Hf4ZnInC2 [P-6m2, no. 187], Ge atom occupying an In lattice site, 1 in 4
functional: r2SCAN
ΔE_sub: -0.15 eV

Au6ZnGa [C2/m], neutral Au vacancy (next to 12 Au), 32-atom cell, from the pure elements
functional: PBEsol
formation energy E_f: 0.48 eV